Computed values

## freestanding (0001)-oriented α-Al₂O₃ (corundum structure, R3̄c) film 8 cation layers thick, Miller indices referred to a 4.8 × 4.8 × 13.0 Å cell, 1 HF adsorbed per 20 Å² surface cell on each side
r2SCAN+rVV10 results
remark: not checked against measurements
interlayer relaxation between cation layers 1 and 2 relative to the bulk (numbered from the surface, averaged over both faces): -8.1 %
interlayer relaxation between cation layers 2 and 3 relative to the bulk (numbered from the surface, averaged over both faces): 2.4 %
interlayer relaxation between cation layers 3 and 4 relative to the bulk (numbered from the surface, averaged over both faces): -0.2 %
interlayer relaxation between cation layers 4 and 5 relative to the bulk (numbered from the surface, averaged over both faces): -0.2 %

## freestanding (100)-oriented monoclinic Hf₀.₅Zr₀.₅O₂ (P21/c) thin film with a thickness of 6 cation layers, Hf and Zr on alternating planes, each surface covered with 3 H₂O per 27 Å² cell
r2SCAN+rVV10 results
remark: not checked against measurements
interlayer relaxation between cation layers 1 and 2 relative to the bulk (numbered from the surface, averaged over both faces): -0.2 %
interlayer relaxation between cation layers 2 and 3 relative to the bulk (numbered from the surface, averaged over both faces): -0.1 %
interlayer relaxation between cation layers 3 and 4 relative to the bulk (numbered from the surface, averaged over both faces): 0.0 %